[MACE-MPA-0 (machine-learned potential)] ScZrCoSi2 (space group C2/m): Voigt–Reuss–Hill shear modulus = 80.62 GPa, VRH-averaged elastic modulus E = 202.0 GPa, isotropic Poisson ratio (VRH) = 0.253, polycrystalline longitudinal sound velocity = 6.814 km/s, polycrystalline shear wave velocity = 3.918 km/s, Θ_D (elastic) = 515.3 K
[vdW-DF2] Ta3WMo (space group C2/m), (010) surface, 9.1-Å-thick slab (remark: doubtful: it includes the strain energy of another functional's geometry): γ_surf = 2.2 J m⁻²
[mBEEF] In2PSb (space group Pm), Pb_In (site 4 of 6), 1-in-12 replacement (remark: doubtful: it includes the strain energy of another functional's geometry): energy of substitution = 1.1 eV
[PET-OMat-S (machine-learned potential)] YScCu (space group I4mm) (remark: without LO-TO splitting): top zone-centre optical mode = 172 cm⁻¹
[DFT-LDA] HgSnSe (space group P3m1), (11-20) surface, 8.3-Å-thick slab: valence band maximum below the vacuum level = 5.0 eV
[vdW-DF3-opt2] CaAuZn3 (space group Cmcm), (110) surface, 5.1-Å-thick slab (remark: doubtful): electronic density of states near the Fermi level (within about 0.2 eV) = 0.460 states/eV per atom
[HSEsol] YInGaN3 (space group P2_1), (001) surface, 10.6-Å-thick slab: calculated smallest direct gap = 2.218 eV
[r²SCAN] Cu8GaAl2 (space group P-1), Ni substituting for Cu (site 3 of 4), 1 in 24: electronic density of states near the Fermi level (within about 0.4 eV) = 0.262 states/eV per atom
[HSE] Ir5Rh (space group Amm2), (110) surface, 5.8 Å film (remark: doubtful: it includes the strain energy of another functional's geometry): γ_surf = 2.7 J m⁻²
[PBEsol+DMFT] H2Ti6O13 (space group C2/m), V_O (q = 0) (site 4 of 7), simulation box of 42 atoms (remark: doubtful: differences from other cells or methods may come from unequal k-meshes, smearings or other settings): largest paramagnetic-state d-shell local moment at long times = 0.836 μB, maximum short-time (τ = 0) d-shell moment = 1.384 μB
[r²SCAN] MgPd3O6 (space group Cmmm), Ir substituting for Pd (6-fold site), 1 in 12 (remark: doubtful): energy of substitution = -0.9 eV
[HSE] In2GaAl2Sb5 (space group I-4m2), (100) surface, 6.7-Å-thick slab: γ_surf = 0.5 J m⁻²
[HSE] LaTiAlGe2 (space group I-4m2), neutral Al-on-La antisite, 25-atom cell: electronic density of states near the Fermi level (within about 0.4 eV) = 0.478 states/eV per atom
[HSE] ZrTaW4 (space group P6_3mc): cell volume per atom = 18 Å3/atom
[r²SCAN] Ca4Pt8Al5GaSi2 (space group C2), near pair: closest separation of the Ga atom pair = 4.139 Å
[r²SCAN] Li2PdBr6 (space group P-31m), neutral Li interstitial, 27-atom cell, from the pure elements (remark: doubtful: it includes the strain energy of another functional's geometry): defect formation energy = -2.7 eV